DFT results

## TiCo6Ge6 (P6/mmm), -2% biaxial strain in the (11-20) plane
DFT (PBEsol) results
ε_⊥ (normal to the (11-20) plane): 1.479 %

## MgZn3O4 (P3m1), -0.5% biaxial strain in the (11-20) plane
DFT (PBEsol) results
ε_⊥ (normal to the (11-20) plane): 0.552 %

## TiNb2MoN4 (P3m1), -1% biaxial strain in the (11-20) plane
DFT (r2SCAN) results
ε_⊥ (normal to the (11-20) plane): 0.734 %

## Ga2AlP3 (P3m1), -0.5% biaxial strain in the (11-20) plane
DFT (PBE) results
ε_⊥ (normal to the (11-20) plane): 0.273 %

## In3GaSe4 (P3m1), +1% biaxial strain in the (11-20) plane
PBE+D3(BJ) results
ε_⊥ (normal to the (11-20) plane): -0.459 %

## SnGe3 (P3m1), +1% biaxial strain in the (11-20) plane
DFT (r2SCAN) results
ε_⊥ (normal to the (11-20) plane): -0.467 %

## Al4HfZrC5 (R3m), -2% biaxial strain in the (11-20) plane
DFT (PBE) results
ε_⊥ (normal to the (11-20) plane): 1.106 %

## Cd6S3SeTe2 (P3m1), +3% biaxial strain in the (11-20) plane
DFT (LDA) results
ε_⊥ (normal to the (11-20) plane): -3.064 %

## BeCd3S2Se2 (P3m1), -0.5% biaxial strain in the (11-20) plane
DFT (PBEsol) results
ε_⊥ (normal to the (11-20) plane): 0.591 %

## YZn3PAs2 (P-6m2), +0.75% biaxial strain in the (11-20) plane
DFT (LDA) results
ε_⊥ (normal to the (11-20) plane): -0.689 %

## hexagonal close-packed nickel, -0.8% biaxial strain in the (11-20) plane
DFT (PBEsol) results
ε_⊥ (normal to the (11-20) plane): 0.754 %

## Al2AsSb (R3m), +2% biaxial strain in the (11-20) plane
DFT (PBE) results
ε_⊥ (normal to the (11-20) plane): -1.070 %

## wurtzite aluminum nitride (P6_3mc), +1.6% biaxial strain in the (11-20) plane
DFT (PBEsol) results
ε_⊥ (normal to the (11-20) plane): -0.930 %

## W2MoReS8 (P3m1), +1.6% biaxial strain in the (11-20) plane
PBE+D3(BJ) results
ε_⊥ (normal to the (11-20) plane): -0.313 %

## sulphur (P3_121), +1.6% biaxial strain in the (11-20) plane
PBE+D3(BJ) results
ε_⊥ (normal to the (11-20) plane): -1.816 %

## Zn2HfSnO6 (R3), -0.8% biaxial strain in the (11-20) plane
DFT (PBEsol) results
ε_⊥ (normal to the (11-20) plane): 0.705 %

## InGa2AlSb4 (R3m), +1% biaxial strain in the (11-20) plane
DFT (PBE) results
ε_⊥ (normal to the (11-20) plane): -0.621 %

## δ2-molybdenum mononitride, +1.5% biaxial strain in the (11-20) plane
DFT (r2SCAN) results
ε_⊥ (normal to the (11-20) plane): -1.074 %

## Mg2CdZnO4 (P3m1), +1% biaxial strain in the (11-20) plane
DFT (PBEsol) results
ε_⊥ (normal to the (11-20) plane): -1.085 %

## GaAlPAs (R3m), -1% biaxial strain in the (11-20) plane
DFT (PBEsol) results
ε_⊥ (normal to the (11-20) plane): 0.627 %

## BaSr2Ti2SnO9 (P3m1), +1% biaxial strain in the (11-20) plane
DFT (PBE) results
ε_⊥ (normal to the (11-20) plane): -0.586 %

## magnesium metagermanate (R32), +0.8% biaxial strain in the (11-20) plane
DFT (r2SCAN) results
ε_⊥ (normal to the (11-20) plane): -0.554 %

## Li3Al2 (R-3m), +2.4% biaxial strain in the (11-20) plane
DFT (r2SCAN) results
ε_⊥ (normal to the (11-20) plane): -0.256 %

## ScAuGe (P6_3mc), +1% biaxial strain in the (11-20) plane
DFT (r2SCAN) results
ε_⊥ (normal to the (11-20) plane): -0.891 %

## alpha-GeTe (R3m), -1.6% biaxial strain in the (11-20) plane
DFT (PBEsol) results
ε_⊥ (normal to the (11-20) plane): 0.710 %

## layered lithium niobite, -2% biaxial strain in the (11-20) plane
DFT (PBEsol) results
ε_⊥ (normal to the (11-20) plane): 0.786 %

## TiSi2TaC4 (P3m1), +1.6% biaxial strain in the (11-20) plane
DFT (PBE) results
ε_⊥ (normal to the (11-20) plane): -0.864 %

## MgCdZnO3 (P3m1), +1% biaxial strain in the (11-20) plane
DFT (PBEsol) results
ε_⊥ (normal to the (11-20) plane): -0.864 %